Within PBEsol on HSE06 geometries, a Sn atom occupying a Ga lattice site paired with a Ga vacancy (Sn_{Ga}–V_{Ga}) in wurtzite gallium(III) nitride (charge -1, spin 1/2, about C1 symmetry, nucleus: Ga with 4 N at 1.92 to 1.96 Å, 1.92 Å from the atom with the most spin, the lower in isotropic coupling's size of 2 such) (remark: the isotropic part lacks core polarization) is found to have a ⁶⁹Ga isotropic hyperfine coupling of -78.7 MHz and a dipolar hyperfine coupling T(⁶⁹Ga) (A∥ = A_iso + 2T) of 1.27 MHz.
Ge on Ga's site next to a vacancy of Ga in β-Ga2O3 in C2/m (charge 0, spin 1, on the Ga site with 4 O at a mean 1.84 Å and the Ga site with 4 O at a mean 1.84 Å, about C2h symmetry, nucleus: Ga with 4 O at 1.83 to 1.88 Å, 3.25 Å from the atom with the most spin, mean of 4 alike) was studied in HSE06 hybrid DFT (remark: the isotropic part lacks core polarization), where its ⁶⁹Ga isotropic hyperfine coupling equals -1.56 MHz and its dipolar hyperfine coupling T(⁶⁹Ga) (A∥ = A_iso + 2T) equals 0.20 MHz.